Relaxed structures from a DFT study of the gas-phase reaction MoOCl4 + Si(CH3)(OSiH3)3 → Mo(OSi(OSiH3)3)(CH3)Cl4; second reactant: a molecular model of a methyl, surface modeled: a low-k organosilicate

They can include metastable forms and fragments. Learned potentials proposed many of the starting structures.

A free molecule (1 C, 4 Cl, 12 H, 1 Mo, 4 O and 4 Si atoms, singlet), relaxed in ωB97X-D3(BJ):
26
pbc="F F F"
Mo -1.615 -1.238 0.723
C 0.05 -2.555 0.752
H 0.577 -1.877 1.461
H -0.129 -3.539 1.191
H 0.559 -2.606 -0.213
Cl -2.067 -2.271 2.679
Cl -2.144 -3.089 -0.675
Cl -3.691 -0.722 0.037
Cl -1.398 0.672 2.073
O -0.59 -0.323 -0.426
Si 0.71 0.735 -0.582
O 1.716 0.452 0.634
Si 2.06 0.969 2.167
H 1.393 2.263 2.437
H 1.608 -0.071 3.122
H 3.531 1.124 2.258
O 0.133 2.223 -0.583
Si -1.23 3.131 -0.344
H -1.212 4.204 -1.367
H -2.43 2.282 -0.522
H -1.192 3.728 1.009
O 1.393 0.341 -1.98
Si 1.059 -0.726 -3.198
H 1.055 -2.107 -2.653
H 2.12 -0.582 -4.219
H -0.269 -0.417 -3.78
